NbTaCN (R3m)
functional: vdW-DF
density of states N(E) averaged over approximately EF ± 0.4 eV: 0.305 states/eV per atom

Ir-Pd compound IrPd2 (P-3m1)
functional: DFT-PBE
density of states N(E) averaged over approximately EF ± 0.4 eV: 1.519 states/eV per atom

SbOBr3 (C2/m), V_Br (q = 0) (site 2 of 3), 30-atom cell
functional: r²SCAN+D3(BJ)-ATM
density of states N(E) averaged over approximately EF ± 0.4 eV: 0.262 states/eV per atom

δ-TiH2 (Fm-3m), neutral N interstitial, 48-atom cell
functional: DFT-PBEsol
density of states N(E) averaged over approximately EF ± 0.4 eV: 0.441 states/eV per atom

Cu2SnMoS6 (R3), neutral Mo-on-Cu antisite (3-fold site), 30-atom cell
functional: DFT-PBE
density of states N(E) averaged over approximately EF ± 0.4 eV: 0.449 states/eV per atom

vanadium bismuth antimonide (V6BiSb3) (R3m)
functional: DFT (LDA)
density of states N(E) averaged over approximately EF ± 0.4 eV: 0.835 states/eV per atom

barium tantalum oxide (BaTaO3) (Pm-3m)
functional: DFT-PBEsol
remark: doubtful
density of states N(E) averaged over approximately EF ± 0.4 eV: 0.259 states/eV per atom

Hf3CN2 (P-3m1), V_Hf (q = 0) (next to 3 C and 3 N), 24-atom cell
functional: DFT-PBE
density of states N(E) averaged over approximately EF ± 0.4 eV: 0.163 states/eV per atom

W3MoS4Te4 (Pm), neutral S vacancy (site 4 of 4), 24-atom cell
functional: DFT (LDA)
density of states N(E) averaged over approximately EF ± 0.4 eV: 0.367 states/eV per atom

TiHfBN (R3m), C_N, 25% C
functional: DFT-PBE
density of states N(E) averaged over approximately EF ± 0.4 eV: 0.274 states/eV per atom

NbC (niobium monocarbide) (I4/mmm), N_C, under +1.6% of biaxial strain in the (001) plane, 1 in 16
functional: BLYP
density of states N(E) averaged over approximately EF ± 0.4 eV: 0.385 states/eV per atom

AlBNSb (R3m), Zn_Al, 14.3% Zn
functional: WC
density of states N(E) averaged over approximately EF ± 0.4 eV: 0.112 states/eV per atom